Task: estimate the DFT (PBEsol) result for SnZn4SeTe4 (space group I4/mmm, No. 139).
Answer: average DOS within approximately ±0.2 eV of the Fermi level 0.311 states/eV per atom

Task: estimate the DFT (LDA) result for NbRuFeIn (space group F-43m).
Answer: average DOS within approximately ±0.2 eV of the Fermi level 0.281 states/eV per atom and ⟨v_F⟩ 2.016 10⁵ m/s